Relaxed structures from a DFT study of interstitial H near the interface of Al2O3 on cation-terminated In0.5Ga0.5As(001)

They can include metastable forms and reference structures, such as a clean host or a free molecule. Learned potentials proposed many of the starting structures, and made any amorphous part.

A periodic cell (Al58As48Ga28H3In28O98, charge -1), relaxed in r2SCAN:
263
Lattice="11.849 0 0 0 11.7451 0 0.4268 0.5867 31.418" pbc="T T T"
In 6.547 5.614 0.021
In 0.481 0.097 0.064
Ga 9.115 3.121 0.101
O 7.893 10.578 0.133
Ga 2.684 3.296 0.241
In 11.451 6.594 0.274
In 6.154 0.053 0.458
Ga 2.932 9.159 0.864
Ga 8.996 9.263 0.852
As 4.407 4.729 1.512
As 7.673 1.801 1.658
As 10.281 4.699 1.659
As 7.557 7.455 1.744
As 1.706 1.655 1.825
As 1.572 7.455 1.829
As 10.572 10.765 1.884
As 4.449 10.62 2.008
In 0.079 3.21 3.123
In 5.95 3.263 3.081
Ga 9.05 0.356 3.226
Ga 3.133 6.072 3.19
Ga 8.912 6.067 3.244
In 6.031 8.956 3.287
In 0.11 9.105 3.321
Ga 3.035 0.342 3.397
As 1.721 4.627 4.632
As 7.669 10.533 4.622
As 4.493 1.79 4.717
As 10.341 1.829 4.708
As 7.55 4.625 4.689
As 4.366 7.582 4.726
As 10.326 7.562 4.674
As 1.716 10.541 4.79
In 6.071 0.239 6.137
In 0.128 6.118 6.121
Ga 8.991 9.068 6.135
In 11.922 0.305 6.169
Ga 3.072 3.212 6.162
Ga 8.955 3.222 6.177
In 6.008 6.132 6.176
Ga 3.061 9.074 6.225
As 7.627 1.729 7.632
As 1.705 1.752 7.626
As 4.417 4.666 7.641
As 10.356 4.671 7.605
As 1.685 7.595 7.634
As 7.615 7.626 7.614
As 4.455 10.547 7.629
As 10.34 10.54 7.609
Ga 3.075 0.272 9.084
Ga 8.995 0.265 9.095
In 6.029 3.202 9.11
In 11.942 3.205 9.11
Ga 3.057 6.135 9.094
Ga 8.999 6.148 9.062
In 6.025 9.078 9.125
In 11.928 9.072 9.095
As 7.639 4.698 10.544
As 1.685 10.555 10.529
As 4.431 1.733 10.56
As 10.363 1.716 10.575
As 1.678 4.706 10.556
As 4.434 7.569 10.562
As 10.357 7.572 10.553
As 7.63 10.56 10.558
In 6.078 0.32 12.05
Ga 3.055 3.232 11.987
Ga 9.007 3.234 12.017
Ga 3.024 9.044 11.964
Ga 8.982 9.049 11.987
In 11.965 0.252 12.075
In 6.057 6.139 12.079
In 11.946 6.136 12.092
As 4.416 10.508 13.348
As 1.685 1.826 13.468
As 7.658 1.826 13.508
As 4.433 4.641 13.485
As 1.681 7.648 13.535
As 7.663 7.628 13.524
As 10.34 10.465 13.456
As 10.369 4.644 13.55
Ga 3.102 0.282 14.743
Ga 9.067 0.301 14.882
Ga 3.071 6.122 14.916
In 6.01 9.149 14.898
Ga 8.982 6.098 15.028
In 11.925 3.175 15.111
In 6.04 3.254 15.057
In 11.829 9.008 15.056
As 1.629 10.715 16.199
As 4.54 1.479 16.319
As 7.495 10.78 16.283
As 4.498 7.57 16.365
As 10.34 1.62 16.516
As 7.737 4.599 16.542
As 1.785 4.695 16.459
As 10.39 7.448 16.648
Ga 2.9 9.056 17.391
Ga 8.764 9.115 17.481
Ga 3.084 2.892 17.61
In 6.432 6.445 17.75
In 0.389 0.505 17.972
O 1.535 7.991 18.143
In 6.114 0.388 18.285
In 0.499 6.173 18.266
Ga 9.048 2.923 18.4
O 7.369 8.174 18.363
O 1.633 2.113 18.571
O 4.348 3.315 18.938
O 7.858 1.374 18.983
O 2.825 10.007 19.086
O 8.77 10.133 19.129
O 3.37 6.001 19.505
O 4.343 0.687 19.608
Al 1.376 8.967 19.582
O 0.735 4.615 19.748
H 9.04 5.54 19.674
Al 7.23 9.283 19.745
O 5.731 10.219 19.688
Al 4.596 4.83 19.765
O 6.072 5.837 19.765
O 11.533 9.334 19.849
H 9.142 6.231 19.939
O 11.662 11.765 19.93
Al 1.171 2.947 20.052
Al 10.211 10.628 20.119
Al 4.056 10.771 20.136
O 11.834 6.963 20.48
Al 4.393 2.234 20.566
Al 8.024 1.425 20.769
O 11.497 2.489 20.828
O 6.291 2.185 20.927
O 2.299 8.311 20.949
Al 3.125 6.8 20.987
O 9.606 0.469 21.147
O 2.617 2.921 21.079
Al 0.491 5.503 21.233
O 7.236 8.194 21.188
Al 6.23 6.699 21.335
Al 11.047 8.337 21.343
O 4.777 4.021 21.362
O 9.633 9.536 21.426
O 8.59 3.071 21.524
Al 11.455 0.821 21.614
O 3.222 10.608 21.804
Al 10.324 3.269 21.944
Al 6.738 3.675 21.911
O 2.155 5.648 21.992
O 4.583 6.916 21.979
O 7.367 11.906 21.959
O 4.321 1.204 22.184
O 10.996 4.894 22.227
O 6.959 5.429 22.348
O 1.274 0.906 22.387
Al 3.104 4.064 22.421
O 9.933 7.381 22.476
Al 8.529 8.543 22.491
O 0.376 9.04 22.536
Al 2.193 9.236 22.468
Al 6.003 1.089 22.613
Al 9.016 11.477 22.821
Al 2.9 12.094 22.817
O 10.902 11.439 23.056
O 11.04 2.321 23.266
O 6.544 2.696 23.375
Al 10.319 6.01 23.479
O 1.644 3.727 23.607
O 2.917 8.084 23.635
O 4.192 4.734 23.69
O 8.587 9.947 23.679
Al 1.063 2.046 23.786
Al 3.845 6.543 23.784
O 7.637 7.673 23.832
Al 11.844 10.212 23.826
O 8.862 1.152 23.968
Al 7.31 5.972 24.032
O 1.827 10.316 24.081
O 8.987 5.16 24.237
O 6.183 0.458 24.39
O 2.823 1.262 24.365
O 11.787 6.34 24.441
Al 7.354 1.767 24.608
Al 1.22 5.086 24.722
O 5.31 6.791 24.73
Al 10.346 1.659 24.899
Al 8.206 8.919 25.097
Al 2.434 8.96 25.098
O 12.124 1.437 25.24
Al 5.071 4.635 25.235
O 6.833 4.775 25.247
O 11.054 9.533 25.244
O 2.666 5.919 25.253
O 6.381 9.527 25.394
O 9.501 7.546 25.56
Al 8.565 4.124 25.709
Al 11.434 7.746 25.703
O 10.262 3.337 25.792
Al 3.725 1.44 25.88
Al 5.425 8.137 25.887
Al 6.104 11.208 25.855
O 4.658 3.007 25.964
O 7.852 2.506 26.079
O 1.277 8.29 26.216
O 3.759 8.735 26.222
O 1.066 4.284 26.309
O 9.782 12.222 26.281
O 4.6 11.782 26.551
O 8.618 9.679 26.698
Al 10.314 10.484 26.698
Al 0.773 1.028 26.842
O 4.566 5.34 26.904
Al 2.651 5.086 27.014
O 2.428 1.47 27.127
Al 11.451 3.643 27.089
O 11.169 6.544 27.054
Al 9.405 6.629 27.059
O 6.596 7.453 27.083
O 12.13 11.153 27.065
O 6.976 12.028 27.209
O 8.75 5.02 27.258
Al 8.488 1.254 27.368
Al 2.628 8.073 27.599
Al 4.889 3.642 27.732
O 11.582 2.048 27.874
O 1.948 6.429 27.985
Al 7.652 8.816 28.034
Al 5.626 6.31 28.128
O 3.136 3.791 28.207
O 10.844 9.432 28.215
O 4.19 7.536 28.415
O 6.078 9.689 28.445
Al 5.441 12.083 28.355
O 4.945 2.072 28.47
O 8.837 2.641 28.544
O 6.298 4.59 28.477
Al 12.138 6.183 28.45
O 8.887 7.441 28.469
Al 12.235 10.396 28.623
Al 8.043 4.195 28.722
O 11.775 4.473 28.688
O 1.983 9.503 28.693
Al 3.112 1.936 28.759
O 9.258 12.026 28.824
Al 10.578 1.395 29.227
O 3.737 11.883 29.152
Al 5.215 8.543 29.435
Al 10.013 8.454 29.462
O 8.456 9.478 29.523
O 6.211 7.093 29.746
O 11.458 7.164 29.68
O 11.771 11.753 29.722
Al 3.046 10.453 29.766
Al 8.094 11.137 29.791
O 6.539 12.007 29.834
O 1.747 2.112 29.917
Al 0.662 3.516 30.021
O 8.351 4.731 30.434
O 10.916 2.658 30.572
O 4.201 9.36 30.589
H 4.149 3.237 30.686
O 1.513 4.636 31.063
O 10.479 8.797 31.18
O 2.156 10.76 31.249

A periodic cell (Al58As48Ga28H3In28O98, net moment 1 μB), relaxed in r2SCAN:
263
Lattice="11.849 0 0 0 11.7451 0 0.4268 0.5867 31.418" pbc="T T T"
In 6.545 5.638 0.03
In 0.471 0.123 0.073
Ga 9.108 3.144 0.106
O 7.896 10.611 0.133
Ga 2.675 3.323 0.242
In 11.447 6.614 0.281
In 6.149 0.077 0.459
Ga 2.921 9.187 0.871
Ga 8.992 9.29 0.855
As 4.399 4.754 1.509
As 7.664 1.826 1.659
As 10.272 4.722 1.662
As 7.551 7.482 1.745
As 1.698 1.682 1.825
As 1.565 7.48 1.833
As 10.565 10.793 1.889
As 4.441 10.647 2.008
In 0.068 3.232 3.121
In 5.94 3.286 3.076
Ga 9.04 0.382 3.225
Ga 3.128 6.095 3.186
Ga 8.902 6.09 3.242
In 6.019 8.977 3.283
In 0.101 9.129 3.319
Ga 3.025 0.365 3.394
As 1.716 4.647 4.623
As 7.659 10.555 4.615
As 4.483 1.814 4.711
As 10.331 1.853 4.71
As 7.54 4.645 4.687
As 4.356 7.604 4.726
As 10.316 7.586 4.667
As 1.707 10.563 4.788
In 6.06 0.26 6.12
In 0.122 6.14 6.098
Ga 8.98 9.09 6.122
In 11.91 0.326 6.16
Ga 3.063 3.232 6.151
Ga 8.944 3.245 6.175
In 5.999 6.152 6.168
Ga 3.049 9.093 6.22
As 7.612 1.743 7.626
As 1.695 1.772 7.616
As 4.406 4.685 7.633
As 10.354 4.703 7.594
As 1.669 7.61 7.626
As 7.607 7.647 7.605
As 4.445 10.571 7.618
As 10.326 10.559 7.6
Ga 9 6.179 9.045
Ga 3.06 0.29 9.064
Ga 8.978 0.277 9.081
In 6.017 3.22 9.093
In 11.931 3.227 9.088
Ga 3.042 6.149 9.076
In 6.01 9.096 9.103
In 11.91 9.087 9.077
As 4.417 1.748 10.546
As 10.345 1.74 10.548
As 7.65 4.714 10.51
As 4.413 7.589 10.539
As 1.671 10.565 10.509
As 1.668 4.718 10.55
As 10.341 7.608 10.567
As 7.616 10.562 10.556
Ga 3.004 9.056 11.941
In 6.053 0.32 12.023
In 11.94 0.265 12.022
Ga 3.042 3.237 11.969
Ga 9.002 3.255 11.988
In 6.071 6.168 12.007
Ga 8.957 9.069 12.012
In 11.945 6.163 12.074
As 4.392 10.513 13.337
As 1.662 1.809 13.439
As 4.469 4.66 13.415
As 7.638 1.843 13.472
As 10.357 4.669 13.534
As 7.627 7.62 13.538
As 1.669 7.676 13.535
As 10.314 10.527 13.461
Ga 3.065 12.011 14.73
Ga 3.126 6.144 14.834
Ga 8.992 0.318 14.869
In 5.984 9.168 14.892
In 5.974 3.209 14.997
In 11.942 3.209 15.049
Ga 9.012 6.133 15.026
In 11.775 9.025 15.039
As 1.602 10.705 16.211
As 4.527 1.442 16.305
As 1.94 4.605 16.326
As 7.452 10.811 16.299
As 4.495 7.573 16.366
As 10.371 1.617 16.482
As 7.654 4.57 16.501
As 10.35 7.488 16.647
Ga 2.861 9.022 17.409
Ga 8.739 9.15 17.457
Ga 3.13 2.862 17.614
In 6.421 6.458 17.778
In 0.426 0.528 17.999
Ga 8.88 2.859 17.992
In 0.593 6.009 18.029
O 1.497 7.965 18.178
In 6.097 0.414 18.274
O 7.372 8.184 18.378
O 1.635 2.167 18.578
O 7.873 1.521 18.924
O 4.364 3.327 18.95
H 9.65 3.736 19.018
O 2.808 9.992 19.108
O 8.764 10.158 19.137
O 3.421 6.032 19.514
O 4.328 0.706 19.591
Al 1.341 8.982 19.59
Al 7.223 9.309 19.748
O 5.727 10.252 19.68
O 0.805 4.685 19.848
Al 4.623 4.839 19.781
O 6.112 5.836 19.791
O 11.69 11.743 19.936
O 11.488 9.293 19.951
Al 1.198 2.991 20.075
H 11.041 6.695 20.074
Al 10.192 10.67 20.127
Al 4.046 10.79 20.134
Al 4.406 2.241 20.577
Al 8.048 1.491 20.741
O 11.696 6.961 20.742
O 11.512 2.522 20.82
O 6.302 2.204 20.902
Al 3.145 6.832 20.987
O 2.195 8.28 20.979
O 9.626 0.532 21.108
O 2.643 2.935 21.104
O 7.226 8.23 21.2
O 4.796 4.036 21.379
Al 0.547 5.45 21.375
Al 6.234 6.723 21.355
O 8.593 3.116 21.501
Al 10.988 8.497 21.534
O 9.574 9.665 21.503
Al 11.469 0.855 21.62
O 3.21 10.609 21.794
Al 10.32 3.285 21.948
Al 6.738 3.7 21.914
O 7.392 11.926 21.904
O 2.201 5.696 22.043
O 4.589 6.965 21.984
O 4.343 1.178 22.171
O 10.96 4.919 22.272
O 1.287 0.924 22.386
Al 3.133 4.076 22.447
O 6.955 5.456 22.371
O 9.874 7.468 22.542
Al 8.45 8.604 22.544
Al 2.192 9.256 22.486
Al 6.029 1.084 22.6
O 0.381 9.09 22.643
Al 9.027 11.475 22.792
Al 2.907 12.1 22.833
O 10.911 11.459 23.039
O 11.051 2.328 23.25
O 6.555 2.697 23.357
Al 10.28 6.067 23.522
O 1.617 3.772 23.587
O 4.2 4.753 23.707
O 2.924 8.123 23.653
O 8.544 9.995 23.723
Al 1.073 2.071 23.787
Al 3.824 6.562 23.805
O 8.874 1.169 23.934
O 7.591 7.711 23.868
Al 11.881 10.314 23.904
Al 7.267 6.006 24.066
O 1.874 10.388 24.103
O 2.83 1.331 24.348
O 8.957 5.204 24.26
O 6.207 0.456 24.368
O 11.782 6.383 24.434
Al 7.37 1.772 24.593
Al 1.203 5.117 24.738
O 5.299 6.804 24.744
Al 10.34 1.677 24.894
Al 2.453 9.006 25.118
Al 8.187 8.954 25.135
O 12.122 1.426 25.224
Al 5.06 4.662 25.261
O 6.817 4.788 25.267
O 2.656 5.942 25.252
O 11.05 9.59 25.27
O 6.367 9.55 25.416
O 9.503 7.581 25.558
Al 8.555 4.144 25.715
Al 11.434 7.798 25.715
O 10.263 3.361 25.773
Al 3.714 1.479 25.884
Al 5.423 8.155 25.907
Al 6.094 11.235 25.852
O 4.646 3.038 25.977
O 7.856 2.518 26.062
O 1.278 8.332 26.214
O 3.763 8.755 26.244
O 9.768 0.502 26.272
O 1.055 4.303 26.31
O 4.586 11.814 26.53
O 8.608 9.703 26.727
Al 10.297 10.519 26.731
Al 0.761 1.055 26.847
O 4.551 5.369 26.921
Al 2.642 5.107 27.029
O 2.414 1.5 27.123
Al 11.433 3.671 27.093
O 11.17 6.578 27.051
Al 9.404 6.656 27.059
O 6.595 7.467 27.091
O 12.119 11.184 27.084
O 6.961 12.056 27.206
O 8.757 5.041 27.261
Al 8.477 1.276 27.367
Al 2.626 8.099 27.617
Al 4.879 3.668 27.749
O 11.562 2.073 27.867
O 1.937 6.457 27.984
Al 5.62 6.334 28.145
Al 7.644 8.83 28.059
O 3.124 3.814 28.216
O 10.84 9.455 28.227
O 4.184 7.557 28.434
Al 5.435 12.108 28.36
O 4.934 2.094 28.475
O 8.819 2.661 28.539
O 6.293 4.615 28.481
Al 12.128 6.21 28.456
O 8.886 7.462 28.474
O 6.072 9.707 28.455
Al 12.229 10.42 28.64
Al 8.038 4.22 28.729
O 11.764 4.499 28.686
O 1.977 9.525 28.701
Al 3.1 1.956 28.763
O 9.254 12.04 28.811
O 3.729 11.902 29.142
Al 10.57 1.414 29.231
Al 10.009 8.473 29.474
Al 5.209 8.567 29.451
O 8.451 9.496 29.541
O 11.449 7.185 29.686
O 11.757 11.778 29.732
O 6.214 7.12 29.753
Al 3.042 10.478 29.773
Al 8.091 11.158 29.794
O 6.537 12.03 29.833
O 1.731 2.133 29.913
Al 0.651 3.54 30.023
O 8.346 4.755 30.437
O 10.903 2.683 30.568
O 4.194 9.388 30.599
H 4.136 3.257 30.685
O 1.503 4.661 31.061
O 10.479 8.821 31.189
O 2.148 10.789 31.252

A periodic cell (Al58As48Ga28H3In28O98, charge +1), relaxed in r2SCAN:
263
Lattice="11.849 0 0 0 11.7451 0 0.4268 0.5867 31.418" pbc="T T T"
In 6.537 5.633 0.019
In 0.469 0.113 0.06
Ga 9.104 3.14 0.102
O 7.905 10.609 0.13
Ga 2.672 3.315 0.241
In 11.446 6.603 0.274
In 6.151 0.063 0.459
Ga 2.916 9.17 0.855
Ga 8.993 9.28 0.851
As 4.4 4.739 1.511
As 7.666 1.812 1.66
As 10.273 4.711 1.661
As 7.552 7.47 1.741
As 1.697 1.666 1.821
As 1.565 7.464 1.829
As 10.568 10.78 1.888
As 4.438 10.625 2
In 0.065 3.212 3.118
In 5.941 3.267 3.075
Ga 9.04 0.365 3.224
Ga 3.126 6.078 3.185
Ga 8.9 6.074 3.24
In 6.014 8.958 3.28
In 0.1 9.11 3.315
Ga 3.025 0.344 3.388
As 1.714 4.625 4.625
As 7.657 10.532 4.617
As 4.482 1.791 4.712
As 10.331 1.833 4.716
As 7.543 4.624 4.69
As 4.356 7.583 4.732
As 10.316 7.566 4.672
As 1.708 10.54 4.79
In 6.058 0.235 6.121
Ga 3.059 3.206 6.149
In 0.121 6.116 6.099
Ga 8.977 9.068 6.124
In 11.908 0.297 6.16
Ga 8.943 3.222 6.18
In 5.999 6.126 6.167
Ga 3.045 9.07 6.223
As 1.693 1.742 7.624
As 7.612 1.715 7.637
As 4.405 4.657 7.637
As 10.357 4.678 7.606
As 1.668 7.582 7.639
As 7.609 7.618 7.613
As 4.441 10.547 7.628
As 10.326 10.532 7.612
Ga 8.979 0.25 9.089
Ga 3.054 0.26 9.073
In 6.006 3.184 9.094
In 11.928 3.192 9.093
Ga 3.044 6.117 9.08
Ga 9.004 6.154 9.052
In 11.898 9.049 9.087
In 6.005 9.063 9.101
As 7.65 4.677 10.51
As 1.665 10.526 10.523
As 4.407 1.717 10.568
As 10.349 1.707 10.572
As 1.674 4.678 10.561
As 4.415 7.554 10.554
As 10.338 7.569 10.599
As 7.614 10.525 10.56
Ga 2.995 9.012 11.947
In 6.048 0.277 12.019
Ga 3.032 3.202 11.992
Ga 8.995 3.227 11.994
In 6.09 6.137 12.002
Ga 8.945 9.042 12.025
In 11.944 11.969 12.041
In 11.955 6.11 12.087
As 4.386 10.471 13.339
As 4.49 4.637 13.429
As 1.643 1.787 13.485
As 7.642 1.793 13.471
As 10.304 10.491 13.485
As 10.348 4.635 13.563
As 1.658 7.64 13.561
As 7.622 7.58 13.567
Ga 3.048 11.954 14.726
Ga 3.152 6.129 14.833
Ga 9 0.304 14.899
In 5.964 9.125 14.901
In 5.982 3.15 14.987
In 11.776 3.047 15.096
Ga 9.083 6.164 15.055
In 11.682 8.908 15.058
As 1.549 10.617 16.15
As 1.972 4.41 16.193
As 4.564 1.339 16.29
As 7.476 10.73 16.297
As 4.46 7.567 16.433
As 7.679 4.545 16.521
As 10.505 1.325 16.635
As 10.403 7.387 16.761
Ga 2.836 9.088 17.495
Ga 8.797 9.097 17.489
Ga 8.678 2.515 17.6
Ga 3.185 2.739 17.61
In 6.441 6.46 17.778
In 1.625 5.805 18.218
O 1.538 7.878 18.215
In 6.079 12.028 18.26
O 7.391 8.168 18.392
In 1.133 11.768 18.448
O 1.724 2.053 18.639
O 7.83 1.497 18.89
O 4.359 3.364 18.931
O 2.812 10.267 18.991
O 8.727 10.191 19.137
H 9.451 5.917 19.442
O 3.361 6.025 19.53
O 4.378 0.739 19.608
Al 7.23 9.311 19.746
O 5.715 10.237 19.667
O 0.813 4.657 19.784
Al 4.634 4.842 19.795
O 6.061 5.89 19.784
Al 0.94 8.407 19.751
O 11.289 9.27 19.808
H 9.069 5.528 19.951
Al 1.207 2.948 20.082
Al 10.167 10.704 20.131
Al 4.056 10.823 20.149
O 11.766 11.682 20.102
Al 4.436 2.27 20.592
Al 8.051 1.507 20.723
O 11.939 7.117 20.691
O 11.501 2.534 20.786
O 6.327 2.249 20.884
O 2.348 8.393 20.863
O 9.625 0.557 21.074
O 2.655 2.957 21.099
Al 3.159 6.877 21.051
O 7.221 8.253 21.202
Al 0.512 5.552 21.271
O 8.622 3.152 21.427
O 4.799 4.059 21.376
Al 6.254 6.745 21.362
Al 10.913 8.456 21.465
O 9.55 9.708 21.526
Al 11.465 0.885 21.676
O 3.242 10.665 21.797
Al 10.341 3.32 21.922
Al 6.773 3.715 21.908
O 7.387 11.943 21.881
O 2.19 5.693 21.987
O 4.615 6.961 21.981
O 4.362 1.231 22.179
O 10.972 4.966 22.195
O 6.981 5.467 22.349
O 1.303 0.969 22.396
Al 2.183 9.311 22.419
Al 3.113 4.1 22.452
O 9.85 7.456 22.492
Al 8.439 8.628 22.549
O 0.361 9.165 22.492
Al 6.043 1.1 22.612
Al 9.017 11.478 22.785
Al 2.925 12.143 22.834
O 10.888 11.501 23.069
O 11.058 2.346 23.218
O 6.585 2.714 23.346
Al 10.287 6.071 23.485
O 1.626 3.792 23.594
O 2.885 8.118 23.578
O 4.196 4.771 23.706
O 8.525 10.011 23.733
Al 1.097 2.095 23.805
Al 3.815 6.576 23.844
Al 11.859 10.299 23.846
O 8.87 1.194 23.907
O 7.593 7.717 23.857
Al 7.287 6.012 24.056
O 1.845 10.375 24.055
O 8.972 5.199 24.227
O 6.213 0.472 24.364
O 2.84 1.339 24.36
O 11.773 6.396 24.411
Al 7.378 1.786 24.599
Al 1.196 5.141 24.733
O 5.302 6.829 24.741
Al 10.344 1.677 24.874
Al 2.428 8.995 25.066
Al 8.177 8.957 25.139
O 12.124 1.456 25.22
O 6.831 4.795 25.247
O 2.646 5.978 25.241
O 11.044 9.578 25.224
Al 5.076 4.649 25.251
O 6.367 9.558 25.413
O 9.491 7.58 25.552
Al 8.573 4.15 25.703
Al 11.422 7.798 25.704
O 10.275 3.369 25.752
Al 6.1 11.242 25.85
Al 3.723 1.477 25.898
Al 5.417 8.171 25.914
O 4.667 3.03 25.967
O 7.866 2.531 26.062
O 9.765 0.505 26.246
O 1.268 8.333 26.184
O 3.745 8.767 26.188
O 1.063 4.317 26.3
O 4.592 11.809 26.53
O 8.613 9.71 26.72
Al 10.301 10.521 26.705
Al 0.761 1.058 26.84
O 4.554 5.364 26.898
Al 2.646 5.114 27.028
O 11.169 6.577 27.038
O 2.415 1.499 27.124
Al 11.44 3.675 27.082
Al 9.403 6.659 27.058
O 6.61 7.472 27.076
O 12.111 11.184 27.055
O 8.763 5.041 27.25
O 6.966 12.066 27.197
Al 8.486 1.278 27.359
Al 2.62 8.113 27.579
Al 4.885 3.666 27.742
O 11.562 2.077 27.854
O 1.941 6.47 27.969
Al 5.63 6.334 28.122
Al 7.653 8.836 28.055
O 3.131 3.817 28.207
O 10.845 9.449 28.205
Al 12.132 6.214 28.444
O 4.196 7.574 28.373
O 6.077 9.709 28.443
Al 5.441 12.106 28.361
O 4.935 2.092 28.466
O 8.836 2.662 28.532
O 6.3 4.614 28.46
O 8.888 7.462 28.473
Al 12.228 10.423 28.616
Al 8.045 4.218 28.719
O 11.775 4.502 28.676
O 1.979 9.534 28.67
Al 3.102 1.956 28.765
O 9.26 12.04 28.796
O 3.734 11.902 29.144
Al 10.568 1.424 29.22
Al 5.205 8.565 29.428
Al 10.017 8.476 29.466
O 8.46 9.501 29.533
O 6.196 7.111 29.739
O 11.454 7.186 29.677
O 11.762 11.781 29.71
Al 3.038 10.475 29.758
Al 8.103 11.163 29.79
O 6.546 12.03 29.829
O 1.731 2.135 29.909
Al 0.651 3.542 30.02
O 8.341 4.748 30.431
O 10.903 2.685 30.562
O 4.183 9.373 30.578
H 4.132 3.252 30.681
O 1.503 4.66 31.062
O 10.481 8.815 31.184
O 2.141 10.775 31.238
